DFT results

Within PET-OMat-S (machine-learned potential), BaSrCo₂Rh₄In₈ (P2/m) is found to have a G_VRH of 27.79 GPa, an isotropic Young's modulus in the Voigt–Reuss–Hill (VRH) scheme of 72.19 GPa, an isotropic Poisson ratio (VRH) of 0.299, an aggregate compressional wave velocity VP of 3.513 km/s, a polycrystalline transverse sound velocity of 1.881 km/s and a Debye temperature from elastic constants of 222.9 K.